- Si(100)-(2×1):H,OH (one OH and one H per dimer, every OH on the same side of the row) after substituting F for 0.8 OH per nm², 1.18 nm² cell: r2SCAN+rVV10 (remark: from a provisional projection) ⟨ICOHP⟩ of intact Si–Si back bonds, before modification, surface Si sites taking up 1 added F -5.41 eV, final-state average ICOHP of the unbroken back bonds to Si of surface Si atoms having 1 added F neighbors -5.48 eV
- initially bare CoSi2(111), ending in a Si-Co-Si trilayer, after adsorbing 3.6 H per nm², 1.10 nm² cell: r2SCAN+rVV10 (remark: from a provisional projection) average Co-Si back-bond ICOHP before surface modification (bonds that stay intact, surface Co that receives 1 added H) -2.06 eV, final-state average ICOHP of the unbroken back bonds to Si of surface Co atoms having 1 added H neighbors -1.86 eV